First-principles data

| Crystal | Space group | Method | Result |
|---|---|---|---|
| Ba4MgCuGe4O14 | P-4 | GGA-PBEsol | largest local spin magnetic moment μ_spin 0.604 μ_B; ΔH_mix relative to Ba2CuGe2O7 (P-421m) and Ba2MgGe2O7 (P-421m) 1.101 meV atom⁻¹ |
| KTlInTiCl6 | R3 | HSE | largest local spin magnetic moment μ_spin 0.880 μ_B |